DFT results

Compound & Functional & Remark & Result \\
\hline
single Au adatom on a free-standing 2H-WSe$_2$ monolayer biaxially strained by −2% (compressive) & hybrid DFT (HSE06) & a charge is only barely stable & thermodynamically stable charge state with the Fermi level at mid-gap 0.00 e; most positive stable charge state 1 e; minimum stable defect charge q$_{min}$ -1 e \\
Se_S point defect in a free-standing Cairo-pentagonal PdS$_2$ monolayer & dielectric-dependent range-separated hybrid r2SCAN & - & thermodynamically stable charge state with the Fermi level at mid-gap 0.00 e; exclusively stable charge state 0.00 e \\
freestanding 2H-WS$_2$ (monolayer, 2% biaxial tensile strain) with one adsorbed Ni atom & hybrid DFT (HSE06) & - & thermodynamically stable charge state with the Fermi level at mid-gap 0.00 e; most positive stable charge state 1 e; minimum stable defect charge q$_{min}$ 0.00 e \\
an adatom of In on free-standing monolayer 1T-HfSe2 & hybrid DFT (HSE06) & - & thermodynamically stable charge state with the Fermi level at mid-gap 1 e; most positive stable charge state 1 e; minimum stable defect charge q$_{min}$ 0.00 e \\